Q: What does r2SCAN+rVV10 with HSE06 band edges give for a WSi2N4/MoxW1−xTe2 (x = 0.75) heterobilayer?
A: The barrier height for electrons going from Mo0.75W0.25Te2 to WSi2N4 is 0.650 eV.

Q: What does r2SCAN+rVV10 with HSE06 band edges give for BiITe on Mo0.75W0.25Te2?
A: The barrier height for electrons going from Mo0.75W0.25Te2 to BiITe is -0.918 eV.

Task: estimate the r2SCAN+rVV10 with HSE06 band edges result for a WSi2N4/WTe2 heterobilayer.
Answer: barrier height for electrons going from WTe2 to WSi2N4 0.574 eV

Task: estimate the r2SCAN+rVV10 with HSE06 band edges result for a MoxW1−xS2 (x = 0.5)/HfS2 heterobilayer.
Answer: barrier height for electrons going from HfS2 to Mo0.5W0.5S2 0.842 eV

Task: estimate the r2SCAN+rVV10 with HSE06 band edges result for a Mg(OH)2/HfNI heterobilayer.
Answer: barrier height for electrons going from HfNI to Mg(OH)2 2.85 eV

Q: What does r2SCAN+rVV10 with HSE06 band edges give for a Mg(OH)2/WSe2 heterobilayer?
A: The barrier height for electrons going from WSe2 to Mg(OH)2 is 2.57 eV.

Q: What does r2SCAN+rVV10 with HSE06 band edges give for a WSeS/MoTeSe heterobilayer?
A: The barrier height for electrons going from MoTeSe to WSeS is 0.167 eV.

Task: estimate the r2SCAN+rVV10 with HSE06 band edges result for MoSeS on InSe.
Answer: barrier height for electrons going from InSe to MoSeS -0.282 eV

Q: What does r2SCAN+rVV10 with HSE06 band edges give for an YOI/ZrNBr heterobilayer?
A: The barrier height for electrons going from ZrNBr to YOI is 2.03 eV.

Task: estimate the r2SCAN+rVV10 with HSE06 band edges result for a GaTe/MoSe2 heterobilayer.
Answer: barrier height for electrons going from MoSe2 to GaTe 0.257 eV

Q: What does r2SCAN+rVV10 with HSE06 band edges give for a LaOBr/PtSeTe heterobilayer?
A: The barrier height for electrons going from PtSeTe to LaOBr is 1.27 eV.

Q: What does r2SCAN+rVV10 with HSE06 band edges give for a CaI2/MoxW1−xTe2 (x = 0.5) heterobilayer?
A: The barrier height for electrons going from Mo0.5W0.5Te2 to CaI2 is 1.16 eV.